DFT results

Task: estimate the HSE result for an O vacancy in a stack of monoclinic HfO2(010) between TiN(001) electrodes (9.9 Å from the electrode's outer plane at interface 2, in the monoclinic HfO2, at a site bonded to 3 Hf, 9.4×10¹³ per cm²) (remark: one site in one model; not checked against measurements).
Answer: formation energy at the electrode's Fermi level (against O2 molecules) 6.52 eV, scavenging energy to move this site's O into the electrode (negative if favourable) (on an inner site of the electrode's N, which is pushed towards the interface or into it) 6.88 eV, scavenging energy to move this site's O into the electrode (negative if favourable) (in a vacancy of N that the electrode already has) 2.51 eV and energy to move this site's O to the nearer interface (negative if favourable) 0.72 eV